r2SCAN meta-GGA gives ScAlN₂ (space group Pmc2₁, No. 26) a C11 of 291 GPa, a C12 of 138 GPa, a C13 of 125 GPa, a C22 of 301 GPa, a C23 of 154 GPa and a C33 of 146 GPa.
r2SCAN+U shifted to the HSE06 gap predicts that Ca₄Mn₃AlO₁₀ (space group Pm, No. 6) has a refractive index n along [010] at λ = 589 nm of 2.22, an index of refraction at 14° to the a-axis for a wavelength of 589 nm of 2.23 and a principal refractive index at 589 nm (axis inclined 12° to c) of 2.35.
r2SCAN+rVV10 gives TlGeI₂Br (space group I4cm, No. 108) a Tl 6s PDOS per atom integrated over occupied states of 2.0, an occupied Tl 6s band center relative to the valence band maximum of -5.56 eV, a Tl 6p PDOS per atom integrated over occupied states of 0.8, a Ge 4s PDOS per atom integrated over occupied states of 1.9, an occupied Ge 4s band center relative to the valence band maximum of -7.42 eV and a Ge 4p PDOS per atom integrated over occupied states of 1.9.
r2SCAN meta-GGA gives CaPdAuSn (space group F4̄3m, No. 216) a minimum Ca–Au interatomic distance of 2.97 angstrom, a minimum Ca–Pd interatomic distance of 2.97 angstrom and a minimum Pd–Sn interatomic distance of 2.97 angstrom.